Y3Ru2Zn (space group P4/mmm) by r2SCAN meta-GGA (remark: metallic, and in good metals electrons carry most of the heat) -> electronic thermal conductivity by Wiedemann Franz at 300 K 43 W/(m K), bulk over shear modulus 2.19, longitudinal sound speed 4.51 km/s, transverse sound speed 2.40 km/s, mean sound speed 2.68 km/s, Debye temperature 291 K, minimum lattice thermal conductivity 0.69 W/(m K)